monoclinic SnIn₆ in C2/m, (001) biaxial strain, ε = -0.75% by PBE (remark: doubtful: the k-mesh, or the interpolation on it, may be too coarse) -> density of states within about 0.2 eV of the Fermi level 0.438 states/eV per atom
tetragonal TiLaO₂S in P4/mmm, external pressure of 6 GPa by PBE -> density of states within about 0.2 eV of the Fermi level 0.373 states/eV per atom
CeNi4Pb in Cmmm by rSCAN (remark: doubtful) -> density of states within about 0.2 eV of the Fermi level 1.407 states/eV per atom
monoclinic Ni₃PdGeSi₃ in Pm by r²SCAN+rVV10 -> density of states within about 0.2 eV of the Fermi level 0.304 states/eV per atom
PbSiCSn in R3m by PBE -> density of states within about 0.2 eV of the Fermi level 0.288 states/eV per atom
NbVCSn in Pmm2, at 10 GPa by PBEsol -> density of states within about 0.2 eV of the Fermi level 0.599 states/eV per atom
cubic BP (boron monophosphide) in Fm3̄m by PBEsol -> density of states within about 0.2 eV of the Fermi level 0.370 states/eV per atom, mean Fermi velocity 11.14 10⁵ m/s, energy relative to the zinc blende structure 983.5 meV/atom
trigonal Cd₂SrSi₂ in P3̄m1, constrained to the SrAl₂Si₂ lattice by r²SCAN -> density of states within about 0.2 eV of the Fermi level 0.554 states/eV per atom
Lu2Pd2Sn in P4/mbm by PBEsol -> density of states within about 0.2 eV of the Fermi level 0.509 states/eV per atom
CoZnO2 in P3m1, +1.5% biaxial strain in the (0001) plane by TPSS (remark: not the ground state; doubtful) -> density of states within about 0.2 eV of the Fermi level 0.029 states/eV per atom, spin polarisation near the Fermi level -45.88 %
cubic Ag₂TiZn in Fm3̄m, constrained to the ZnTiPt₂ lattice by r²SCAN -> density of states within about 0.2 eV of the Fermi level 0.428 states/eV per atom, mean Fermi velocity 4.616 10⁵ m/s
trigonal Ge₂Ga₂Te₅ in P3̄m1 by optB88-vdW (remark: doubtful) -> density of states within about 0.2 eV of the Fermi level 0.424 states/eV per atom